DFT results

amorphous Ga-Zn oxide (Ga:Zn = 5:1), O atom (bonded to 3 Ga; 2.98 Å from the defect) at interstitial H (charge -1; as a hydroxyl; nearest metals Ga at 2.3 Å, Zn at 2.4 Å, Ga at 2.5 Å, Ga at 2.6 Å and Ga at 2.7 Å) by r2SCAN meta-GGA (remark: such values missed their lab check; a learned potential made the glass; metals trap two of the electrons, and in HSE06 such forms are almost never as stable as charge +1; includes a lasting rearrangement of the glass) → ¹⁷O C_Q 3.82 MHz, EFG tensor asymmetry 0.42
RhSi in P213, free-standing [110] NW (diameter 0.59 nm), 14 atoms per repeat, as Rh7Si7, 300 K, current along the wire by PBEsol on rescaled r²SCAN geometries (remark: not checked against measurements) → ballistic conductance 1.63 G₀, ballistic conductance per unit cross-sectional area 0.466 ×10¹⁵ S/m², area-normalized ballistic conductance relative to bulk 4.63, conductivity relative to bulk at the same constant relaxation time 3.83
C14 ReBe2 by r²SCAN with spin–orbit coupling (remark: not checked against measurements) → ballistic-limit conductance per cross-sectional area, current crossing the (0001) plane 0.808 ×10¹⁵ S/m², ballistic-limit conductance per cross-sectional area, current crossing the (10-10) plane 0.684 ×10¹⁵ S/m², ballistic-limit conductance per cross-sectional area, current crossing the (11-20) plane 0.683 ×10¹⁵ S/m², ballistic-limit conductance per cross-sectional area, current crossing the (10-11) plane 0.727 ×10¹⁵ S/m², orientation-averaged ballistic conductance per unit area 0.744 ×10¹⁵ S/m²
clean (2 × 1) Ge(001) surface, band of the Si-Si stretch of SiH3 bonded to Si (one mode per cell) at the reacting site after the step Si2H6(g) → Si2H5* + H* (at neighbouring atoms of two dimers in one row (bare Ge and bare Ge)), 2.6 nm² cell by DFT (PBEsol) (remark: the product may have lower forms) → mean bond distance of the stretching bonds 2.342 angstrom
the third transition state in the aqueous cleavage of the In-O bond of In(OH)2(H2O)-OSn(OH)3 (a cluster model of an oxide of In, Ga, Zn or Sn, such as IGZO or ITO) by HF2⁻, 3 further explicit waters, etchant at 1 mol/L, a path on which the metal first binds the new group; at this point: In-O breaks by B3LYP-D4/C-PCM → In-O bond distance (bond to the leaving group) 3.158 angstrom, imaginary frequency magnitude 84 1/cm
bare TiN(100), reaction Mo(PhEt)2 → Mo(PhEt)* + PhEt* (Mo(PhEt)2 = bis(ethylbenzene)molybdenum) at a full inhibitor layer of 3-hexyne (bound by hexyne → C6H9* + ½ H2; 2.8 per nm²), less one molecule per cell,, 1.78 nm² cell by rev-vdW-DF2//r²SCAN+rVV10 (remark: not checked against measurements; a structure isn't fully relaxed; other bonds change too; the inhibitors move aside, over an unknown barrier) → E(adsorbed products) − E(separated reactants) -0.58 eV
H interstitial near the Si4O5N2–Si(001) interface, 0.9 Å into the Si from interface 2, bonded to 1 N at charge +1, bonded to 1 Si at charge -1 by HSE06 hybrid DFT (remark: one site in one model; one charge is only metastable; this method missed its lab check) → defect level (+1/0) above EV of silicon 1.34 eV, (+1/0) charge transition level below the CBM of Si -0.21 eV, +1/0 trap level above the valence band edge of amorphous Si4O5N2 3.55 eV, EC − Et (+1/0, a-Si4O5N2) 2.45 eV
bare Cu(111) versus methylated amorphous SiO2 (a model of SiOCH), with 2.8 Si-CH3 and 1.4 OH per nm², initial uptake of RuO4 after the inhibitor diethyl sulfide (100 Pa; a full layer wherever it stays), precursor at 10 Pa by transition-state theory on r²SCAN+rVV10 (no better than guessing on published processes) (remark: this method missed its lab check on sticking probabilities; first steps on ideal surfaces, not a film's selectivity; one patch of a glass that a learned potential made; the slab may have a lower form; this approach missed its lab check on selectivity; uptake on Cu(111) is rough; uptake on SiOCH may be too low) → log10 of the uptake rate ratio of Cu(111) to SiOCH at 150 °C 13.2, log10 of the uptake rate ratio of Cu(111) to SiOCH at 250 °C 11.5, log10 of the uptake rate ratio of Cu(111) to SiOCH at 350 °C 10.2
all-amorphous HfO2-on-Al2O3 stack, O atom (bonded to 1 H at 1.00 Å and 3 Hf at 2.14 to 2.34 Å; bonded to the added H; 4.2 Å into the amorphous HfO2 from the interface) at interstitial H (charge +1; 4.7 Å into the amorphous HfO2 from the interface) in a stack by PBEsol ΔSCF on HSE06 geometries (remark: atoms' shifts narrowly missed their lab check; one small model of the interface) → ΔEB(O 1s) relative to the same atom in the defect-free system 1.73 eV, initial-state O 1s binding energy shift relative to the same atom in the defect-free structure 1.21 eV, O 1s chemical shift due to final-state effects, relative to the same atom in the defect-free system 0.52 eV
In-Ga-Zn oxide (amorphous, 3:1:1 metal atomic ratio), In atom (bonded to 5 O; 3.76 Å from the defect) at interstitial H (charge -1; as H on metal; nearest metals In at 1.8 Å, Ga at 1.8 Å, In at 3.1 Å, Ga at 3.1 Å and In at 3.4 Å) by HSE06 on r²SCAN geometries (remark: such values missed their lab check, which had only other elements; a learned potential made the glass; usually not the lowest form at this charge) → ¹¹⁵In quadrupolar coupling constant C_Q 190 MHz
Rh in Fm-3m, free-standing 0.81 nm diameter [110] nanowire, 10 atoms per repeat, 300 K, current along the wire by RPBE on rescaled r²SCAN geometries (remark: not checked against measurements; functionals differ widely on its moments) → ballistic conductance 9.77 G₀, ballistic conductance per unit cross-sectional area 1.44 ×10¹⁵ S/m², area-normalized ballistic conductance relative to bulk 0.638, conductivity relative to bulk at the same constant relaxation time 0.377, majority-spin fraction of the ballistic conductance 50 %
low-density a-InGaZnO4 model with ρ = 4.75 g·cm⁻³, Zn atom (neighbours O at 1.86, 1.95, 2.00 and 2.18 Å; nearest metal Ga at 2.86 Å; 4.53 Å from the defect) at interstitial H (charge 0; as H on metal; nearest metals Zn at 1.6 Å, In at 2.1 Å, Zn at 3.2 Å, In at 3.5 Å and Ga at 3.6 Å) by r2SCAN meta-GGA (remark: a learned potential made the glass; the structure isn't a minimum in HSE06; this form is never the stable one in HSE06) → site-projected s spin magnetisation (PAW sphere) -0.001 electrons, p component of the local spin magnetization in the PAW sphere 0.001 electrons, d contribution to the atomic spin moment inside the PAW sphere 0.011 electrons
gas-phase DEA reaction As(O)H + e⁻ → AsO + H⁻ by ωB97M-V//ωB97X-D3(BJ) (remark: not checked against measurements) → thermochemical onset at 0 K 1.72 eV
TaB in Cmcm by DFT (PBEsol) (remark: not checked against measurements) → (ρ₀λ)_a, constant mean free path 18.5 ×10⁻¹⁶ Ω m², (ρ₀λ)_b, constant mean free path 12.7 ×10⁻¹⁶ Ω m², ρλ along the c axis at constant λ 12.6 ×10⁻¹⁶ Ω m², (ρ₀λ)_avg, average over transport directions, constant mean free path 14.2 ×10⁻¹⁶ Ω m²
YAl3N4 in Cm, Ni dopant on an Y site, an ordered alloy by DD-RSH-CAM (remark: less sure for a partly filled d or f shell; the carriers may be the host's own; a charge may not be stable; this method missed its lab check) → charge-state transition level (4+/3+) referenced to the VBM 0.55 eV, charge-state transition level (4+/3+) under the CBM 3.72 eV, charge-state transition level (3+/1+) referenced to the VBM 0.70 eV, charge-state transition level (3+/1+) under the CBM 3.57 eV
the reaction Hf(NH2)* → Hf* + NH2* on Hf/N-terminated HfN(100) by optB88-vdW//rev-vdW-DF2 (remark: the same calculation in rev-vdW-DF2 missed its lab check; the program warned about an electronic state) → ETS − EIS, with the adsorbed reactant as initial state 1.16 eV
clean W(110), reaction Mo(NtBu)2(NMe2)2 → Mo(NtBu)2(NMe2)* + NMe2* (Mo(NtBu)2(NMe2)2 = bis(tert-butylimido)bis(dimethylamido)molybdenum) at a full inhibitor layer of butanal (bound by butanal → C4H7O* + ½ H2; 4.0 per nm²), less one molecule per cell,, 1.48 nm² cell by r²SCAN+rVV10 (remark: the inhibitors move aside, over an unknown barrier) → dTS(Mo–N), reacting atoms 2.81 angstrom, dTS(Mo–W), reacting atoms 4.59 angstrom, dTS(N–W), reacting atoms 2.11 angstrom
Ta(CH3)(a) → Ta(a) + CH3(a) on the TaSi2(10-12) surface terminated by Si by rev-vdW-DF2 (remark: this method puts whole depositions too far uphill) → ΔE_rxn (species adsorbed separately) 0.44 eV
AlN in P63mc, ordered alloy with beryllium at a site fraction x = 1/8 on the aluminum sublattice, wurtzite structure, neutral Al7BeN8 cell of symmetry P3m1, in tension along [0001], other stresses relaxed by DFT (PBEsol) → tensile Cauchy stress σ at a strain of 12.5% 31.9 GPa
parallel-stacked bilayer InSe in the AbbA BccB configuration, under a vertical pressure of 0.5 GPa, sites lettered from the bottom, anions in capitals by rev-vdW-DF2 (remark: not checked against measurements) → VBM relative to the vacuum level above -5.812 eV, vacuum-aligned CBM (top-side vacuum reference) -4.895 eV
gas-phase ligand-exchange reaction Al(CH3)2Cl + AlI3 → Al(CH3)2I + AlClI2 by PW6B95-D3(BJ)//ωB97X-D3(BJ) (remark: not checked against measurements) → H(products) − H(reactants) at 298 K 4.7 kJ mol⁻¹
amorphous HfO2 surface bearing 6.7 OH groups per nm², reaction O-H* + Ru(EtCp)2 → O-Ru(EtCp)* + EtCpH (Ru(EtCp)2 = bis(ethylcyclopentadienyl)ruthenium) at a full inhibitor layer of butylphosphonic acid (bound by BuPO3H2 + OH* → PC4H10O3* + H2O; 3.3 per nm²), 1.19 nm² cell, gas at 10 Pa by transition-state theory on r²SCAN+rVV10 (remark: not checked against measurements; one patch of a glass that a learned potential made; with estimated vibrations) → log10(net TOF / s⁻¹) at 150 °C, without competing reactions -35.9, log10(net TOF / s⁻¹) at 250 °C, without competing reactions -29.4, log10(net TOF / s⁻¹) at 350 °C, without competing reactions -24.9
the aqueous cleavage of the Si-N bond of Si(NH2)F2-NH2 (a cluster model of silicon nitride) by water (helped by H3PO4), 3 further explicit waters, etchant at 1 mol/L, associative path by ωB97M-V/C-PCM//B3LYP-D4 (remark: this method missed its lab check; in ωB97M-V/SMD it lies below a neighboring minimum, so is no barrier from that side) → ΔG_TS4 relative to the sum of the isolated reactants (H transfer, T = 25 °C) -82.9 kJ mol⁻¹
single HCl molecule on suspended graphene with a one-ring hexavacancy whose 6 edge carbons are substituted by nitrogen by transition-state theory on rev-vdW-DF2 on r²SCAN+rVV10 geometries (remark: not checked against measurements; rough, by a factor of ten or more; no tunnelling) → log10 of the number of permeation-barrier crossings per pore per second from feed gas at 1 bar and 25 °C -7.6, log10 of the number of permeation-barrier crossings per pore per second from feed gas at 1 bar and 400 °C -0.8